Crystal & Symmetry & Method & Softest optical mode frequency at q = 0 (negative if unstable) [cm⁻¹] \\
\hline
C6H4N2Se & P21/c & rVV10 & 34.08 \\